Simulation summary

Task: estimate the GGA-PBEsol result for the (10-10) surface of MgLaPd2Ge2 (P-3m1) (3.7 Å film).
Answer: electronic DOS in a window of about ±0.2 eV centered on the Fermi energy 0.692 states/eV per atom

Q: What does r²SCAN give for the (010) surface of CuSnBiTe3 (P21/m) (8.5 Å film)?
A: The calculated lowest direct bandgap is 1.011 eV.

Task: estimate the GGA-PBEsol result for Ti3Fe2Ru4Si3 (Imm2, No. 44) (remark: doubtful: the gap is so narrow that the bands may be crossed or inverted).
Answer: calculated energy band gap 0.12 eV

Task: estimate the r2SCAN+D3(BJ)-ATM result for Mg7BiTe8 (Cm, No. 8) (pair in the close arrangement) (remark: doubtful: the cell's symmetry or starting geometry may have kept it from a lower structure).
Answer: E(pair) − E(isolated defects) -1.494 eV

Task: estimate the r2SCAN0 result for boron substituting for carbon in KCN6O2 (P-1, No. 2) (1 in every 4 substituted).
Answer: calculated HOMO-LUMO gap 2.622 eV, total spin magnetic moment of the cell 1 μ_B and highest spin moment of any atom 0.203 μ_B

Q: What does HSE give for MgCd2Zn2Se5 (R3m)?
A: The cell volume per atom is 26.1 Å^3/atom.

Q: What does PET-OMat-S (machine-learned potential) give for Fe2CoAl (F-43m, No. 216)?
A: The modulus of rigidity (Hill average) is 90.83 GPa, the VRH-averaged elastic modulus E is 234.4 GPa, the C11 is 247.5 GPa, the C12 is 155.6 GPa, the C44 is 143.0 GPa and the Voigt-Reuss-Hill Poisson ratio ν_VRH is 0.290.

Task: estimate the MS-B86bl result for Zr8Ga4CN3 (P-3m1, No. 164).
Answer: electronic DOS in a window of about ±0.4 eV centered on the Fermi energy 0.338 states/eV per atom

Q: What does r²SCAN give for Ta3Fe3Co5Sn (Cm, No. 8) (remark: doubtful: it includes the strain energy of another functional's geometry)?
A: The ΔEf is -0.03 eV atom⁻¹.

Q: What does GGA-PBEsol give for YGaN2 (P3m1, No. 156)?
A: The lowest optical-branch frequency at the BZ center (negative for an imaginary mode) is 119.1 1/cm.

Task: estimate the r²SCAN result for a neutral vacant tin site in MnFe2Sn (R-3m, No. 166) (32-atom host supercell).
Answer: electronic DOS in a window of about ±0.4 eV centered on the Fermi energy 0.723 states/eV per atom, spin polarisation of the electronic states near the Fermi level -24.42 %, total spin magnetic moment of the cell 33.88 μ_B and highest spin moment of any atom 3.783 μ_B

Q: What does r2SCAN+rVV10 give for a neutral vacant oxygen site (next to 2 Ta) in Ba3FeTa2O9 (P-3m1, No. 164) (30-atom cell, μi = μi(pure element)) (remark: doubtful: it includes the strain energy of another functional's geometry)?
A: The E_f is 6.69 eV.

Q: What does r2SCAN+SOC give for HfV3C4 (R-3m)?
A: The electronic DOS in a window of about ±0.4 eV centered on the Fermi energy is 0.453 states/eV per atom.

Q: What does HSE give for SrMg2Ti2O7 (Cm, No. 8)?
A: The mean nearest-neighbour distance of Sr is 2.504 Å.

Q: What does GGA-PBEsol give for Cu2HgSiS3Se(010) surface (Cm, No. 8) (11.6-Å-thick slab)?
A: The γ_surf is 0.52 J/m2.

Task: estimate the SevenNet-0 (machine-learned potential) result for AlNbO4 (C2/c) (remark: without LO-TO splitting).
Answer: highest Γ-point phonon frequency 723 1/cm